Computed values

GaAs (gallium arsenide) (P3m1, no. 156), Fe incorporated on the Ga sublattice (Fe_Ga), substitution level 1/18; r²SCAN+rVV10; net spin magnetisation per cell 4.994 μB; largest single-site spin moment (m_max) 3.516 μB
CdZnSiO4 (I212121), N substituting for O (site 2 of 2), 1 in 16; PBEsol; net spin magnetisation per cell 1 μB; largest single-site spin moment (m_max) 0.522 μB
K2NbO6Ta (Fm-3m, no. 225), neutral Nb-site vacancy (V_Nb), calculated in a cell of 40 atoms; r2SCAN; net spin magnetisation per cell 5 μB; largest single-site spin moment (m_max) 0.529 μB
MgO2Zn (Pmmn, no. 59), N incorporated on the O sublattice (N_O) (next to 2 Mg and 4 Zn), (010)-oriented, in-plane biaxial strain of -2%, 1 of 16 sites doped; PBE+D3; net spin magnetisation per cell 1 μB; largest single-site spin moment (m_max) 0.433 μB
NbO5Ta (Pmc2_1, no. 26), N incorporated on the O sublattice (N_O) (site 1 of 5), 5% N doping; BLYP; net spin magnetisation per cell 1.008 μB; largest single-site spin moment (m_max) 0.508 μB
CdTe2Zn (P3m1, no. 156), As incorporated on the Te sublattice (As_Te) (next to 3 Cd and 1 Zn), 5.56% As doping; PBE (remark: doubtful); net spin magnetisation per cell 0.496 μB; largest single-site spin moment (m_max) 0.061 μB
BiCoZr (F-43m, no. 216), neutral Bi on the Zr site (Bi_Zr), calculated in a cell of 48 atoms; RPBE (remark: doubtful: the moment doesn't fit the electron count, so bands are partly filled on this k-mesh); net spin magnetisation per cell 0.525 μB; largest single-site spin moment (m_max) 0.119 μB
GeSiN2O (Cm), neutral Ge vacancy, 30-atom cell; PBE; net spin magnetisation per cell 4 μB; largest single-site spin moment (m_max) 0.399 μB